Calculated properties

Fe2IrB3 [R32, no. 155] by r2SCAN => bulk modulus 311 GPa
Sc2AlCo3 [R-3m, no. 166] by SevenNet-l3i5 (machine-learned potential) => bulk modulus 127 GPa
Cu2Cr3NbS8 [R-3m, no. 166] by SevenNet-0 (machine-learned potential) => bulk modulus 92 GPa
GaAlBAs3 [Cm] by PET-OMAD-S (machine-learned potential) => bulk modulus 82 GPa